r2SCAN+rVV10 run on hexagonal La2O3(0001) with no adsorbates, etch step *OH + *OH → *O + H2O(g) (H2O forming from OH and a neighbouring OH; once the site has reacted with 2 HBr), lateral cell size: 1.20 nm² finished: dipole change Δμ per cell along the outward surface normal (TS minus starting surface) = 0.02 e Å, highest occupied eigenvalue of the reacted slab, referenced to the vacuum level, with no gas-phase products present = -6.51 eV, vacuum-referenced energy of the slab's lowest unoccupied state after reaction and desorption of any volatile product = -2.41 eV, dipole moment change Δμ_z per cell (z pointing out of the surface, after minus before the step, any volatile product removed) = -0.07 e Å
LAK on r2SCAN geometries run on amorphous 2:3:1 indium-gallium-zinc oxide, In atom (bonded to 7 O; to 6 O without the defect; 3.23 Å from the defect) at interstitial H (charge -1; as a hydroxyl; nearest metals Ga at 2.5 Å, In at 2.6 Å, In at 2.7 Å, In at 3.0 Å and In at 3.2 Å) (remark: such values missed their lab check, which had only other elements; a learned potential made the glass; it may ionize in a larger cell; metals trap two of the electrons, and in HSE06 such forms are almost never as stable as charge +1; the sign means little, as η is near 1) finished: ¹¹⁵In NQCC (C_Q) = 199 MHz
ωB97M-V/SMD//B3LYP-D4 run on second intermediate in the aqueous cleavage of the Si-N bond of Si(NH2)(OH)2-NHSiH3 (a cluster model of silicon nitride) by HF with HCl, 3 further explicit waters, etchant at 1 mol/L, its parts already together, associative path; at this point: adduct finished: Wiberg index of the scissile Si–N bond to the leaving group = 0.47, IAO net charge q(Si) of the central atom = 1.89 e, charge of the departing N atom in the intrinsic atomic orbital basis = -0.94 e, WBI(Si–F, new bond) = 0.56
r2SCAN+rVV10//rev-vdW-DF2 run on reaction Al(acac)(CH3)* → Al(acac)* + CH3* on Al-terminated Ni2Al3(10-11), acac: acetylacetonate (remark: this method puts whole depositions too far uphill) finished: ΔE of reaction with adsorbates at infinite separation = 0.53 eV
r2SCAN+rVV10 run on hydroxylated monoclinic HfO2(-111), with 2.3 terminal OH and 2.3 bridging OH per nm², band of the antisymmetric deformation of CH3 bonded to Al and Hf (the higher in wavenumber of 2 such; one mode per cell) at the reacting site after the step O-H* + AlMe3 → O-AlMe2* + CH4, 1.3 nm² cell (remark: not checked against measurements; the product may have lower forms) finished: infrared band strength per cell for out-of-plane polarisation = 0.0 km/mol
HSE06 hybrid DFT run on monoclinic ZrO2 (space group P21/c), Sr on Zr's site next to interstitial F, in its lowest form at each charge (remark: not checked against measurements) finished: minimum principal component of the elastic dipole tensor, charge state -3, Fermi level at the valence band maximum (positive for expansion) = 13.3 eV, intermediate principal component of the defect elastic dipole in charge state -3, Fermi energy at the valence-band maximum, positive for a defect that expands the host = 18.8 eV, maximum eigenvalue of the elastic dipole tensor P_ij for q = -3 and E_F = E_VBM (positive = expansive) = 28.2 eV
r2SCAN+rVV10 run on otherwise H-covered diamond(001)-2×1, reaction Br* + H* → HBr(g) (recombinative desorption) at the two atoms of one dimer (C-Br and C-H), 1.01 nm² cell (remark: the saddle covers only part of the step; the saddle may be that of another motion; the surface rearranged as it relaxed) finished: R(Br-H) in the transition-state geometry, new bond = 1.46 Å, transition-state interatomic distance of the C–H bond broken in the reaction = 2.21 Å, transition-state interatomic distance of the C–Br bond broken in the reaction = 3.62 Å, lower bound on the TS imaginary frequency = 23 1/cm
PBEsol on HSE06 geometries run on α-quartz GeO2, nitrogen at the oxygen position neighboring yttrium at the germanium position, charge 0, spin 1, about C1 symmetry, nucleus: O with 2 Ge at 1.74 Å, 3.03 Å from the atom with the most spin finished: isotropic hyperfine interaction with the oxygen-17 nucleus = -4.47 MHz, ¹⁷O anisotropic hfi parameter (A∥ − a)/2 = -1.29 MHz, ¹⁷O C_Q = -7.38 MHz, local spin population from Voronoi analysis = 0.016 electrons